{"compound": "α-Al(100) on orthorhombic OsP2(101)", "method": "r²SCAN+rVV10", "remark": "this method failed a lab check: work of separation", "work of separation [J/m²]": 2.75}
{"compound": "Fm-3m MgS(100) on P63mc GaN(10-10)", "method": "r²SCAN+rVV10", "work of separation [J/m²]": 0.887, "shortest nearest-neighbor distance across the interface [angstrom]": 2.14, "interfacial dipole shift [eV]": -0.498}
{"compound": "tetragonal SnF4(001) on antiferroelectric PbZrO3(001)", "method": "r²SCAN+rVV10", "work of separation [J/m²]": 0.604, "shortest nearest-neighbor distance across the interface [angstrom]": 2.29, "interfacial dipole shift [eV]": 1.95}
{"compound": "tetragonal TaO2(100) on NaCl-type PaAs(100)", "method": "r²SCAN+rVV10", "work of separation [J/m²]": 1.61, "shortest nearest-neighbor distance across the interface [angstrom]": 2.08, "Φ(film) − Φ(substrate) [eV]": 0.951}
{"compound": "I41/amd Mo2N(001) on Fm-3m Cu(110), fit 3", "method": "r²SCAN+rVV10", "work of separation [J/m²]": 2.81, "shortest nearest-neighbor distance across the interface [angstrom]": 1.94, "Φ(film) − Φ(substrate) [eV]": -0.953}
{"compound": "RuAl(110)/AlF3(01−12)", "method": "r²SCAN+rVV10", "remark": "this method failed a lab check: a work of adhesion's change between two substrates", "work of separation [J/m²]": 0.420, "work of adhesion (lesser of the work of separation and twice the metal surface energy) [J/m²]": 0.417, "contact angle (CA) [°]": 148}
{"compound": "tetragonal ZnSiAs2(110) on tetragonal CuGaSe2(110)", "method": "r²SCAN+rVV10", "work of separation [J/m²]": 1.45, "shortest nearest-neighbor distance across the interface [angstrom]": 2.35, "interfacial dipole shift [eV]": 0.0459}
{"compound": "cubic ZrN(100) on cubic perovskite RbCaF3(110), coincidence cell 4", "method": "r²SCAN+rVV10", "remark": "this method failed a lab check: work of separation", "work of separation [J/m²]": 0.853}
{"compound": "body-centered cubic Li(110) on hexagonal Re(10-11), coincidence cell 4", "method": "r²SCAN+rVV10", "work of separation [J/m²]": 2.49, "shortest nearest-neighbor distance across the interface [angstrom]": 2.70, "Φ(film) − Φ(substrate) [eV]": -1.91}
{"compound": "orthorhombic BiNbO4(010) on hexagonal ZnO(11-20)", "method": "r²SCAN+rVV10", "work of separation [J/m²]": 1.06, "shortest nearest-neighbor distance across the interface [angstrom]": 2.05, "interfacial dipole shift [eV]": -1.68}
{"compound": "tetragonal LiOH(001) on cubic SrTiO3(100)", "method": "r²SCAN+rVV10", "work of separation [J/m²]": 0.717, "shortest nearest-neighbor distance across the interface [angstrom]": 1.55, "interfacial dipole shift [eV]": -0.465}
{"compound": "cubic AlAs(110) on 2H delafossite AgAlO2(10-10)", "method": "r²SCAN+rVV10", "work of separation [J/m²]": 1.02, "shortest nearest-neighbor distance across the interface [angstrom]": 1.82, "interfacial dipole shift [eV]": 0.846}
{"compound": "tetragonal TiAlN2(001) [rock salt (100)] on tetragonal TeO2(101)", "method": "r²SCAN+rVV10", "remark": "this method failed a lab check: work of separation", "work of separation [J/m²]": 2.15}
{"compound": "cubic LaSb(100) on cubic CdTe(100)", "method": "r²SCAN+rVV10", "remark": "this method failed a lab check: work of separation", "work of separation [J/m²]": 0.849}
{"compound": "orthorhombic Mo2C(010) on cubic CsCl(110)", "method": "r²SCAN+rVV10", "remark": "this method failed a lab check: work of separation", "work of separation [J/m²]": 0.669}
{"compound": "tetragonal Ti5Se4(110) on cubic TaN(100)", "method": "r²SCAN+rVV10", "work of separation [J/m²]": 1.27, "shortest nearest-neighbor distance across the interface [angstrom]": 2.01, "Φ(film) − Φ(substrate) [eV]": 0.520}
{"compound": "Fd-3m ZnAl2S4(111) on P-3m1 HfS2(0001)", "method": "r²SCAN+rVV10", "work of separation [J/m²]": 0.529, "shortest nearest-neighbor distance across the interface [angstrom]": 2.58, "interfacial dipole shift [eV]": 0.451}
{"compound": "α-Al(111) on columbite-type MgNb2O6(010)", "method": "r²SCAN+rVV10", "remark": "this method failed a lab check: work of separation", "work of separation [J/m²]": 1.08}
{"compound": "fcc Cu(100) on tetragonal ZnGeAs2(100)", "method": "r²SCAN+rVV10", "remark": "this method failed a lab check: work of separation", "work of separation [J/m²]": 1.84}
{"compound": "cubic BeSe(110) on tetragonal SrCu2O2(100)", "method": "r²SCAN+rVV10", "work of separation [J/m²]": 0.402, "shortest nearest-neighbor distance across the interface [angstrom]": 2.34, "interfacial dipole shift [eV]": -0.337}
{"compound": "tetragonal BaHfN2(001) on cubic KMgF3(110), coincidence cell 3", "method": "r²SCAN+rVV10", "work of separation [J/m²]": 0.384, "shortest nearest-neighbor distance across the interface [angstrom]": 2.69, "interfacial dipole shift [eV]": -0.588}
{"compound": "cubic ZnTe(110) on tetragonal CuGaSe2(101)", "method": "r²SCAN+rVV10", "work of separation [J/m²]": 0.494, "shortest nearest-neighbor distance across the interface [angstrom]": 2.47, "interfacial dipole shift [eV]": -0.137}
{"compound": "monoclinic Nb2O5(001) on orthorhombic RuSb2(010)", "method": "r²SCAN+rVV10", "work of separation [J/m²]": 0.302, "shortest nearest-neighbor distance across the interface [angstrom]": 2.09, "interfacial dipole shift [eV]": 0.463}
{"compound": "Ibam SiS2(100) on R-3m Bi2Te2S(0001)", "method": "r²SCAN+rVV10", "work of separation [J/m²]": 0.133, "shortest nearest-neighbor distance across the interface [angstrom]": 3.74, "interfacial dipole shift [eV]": -0.0309}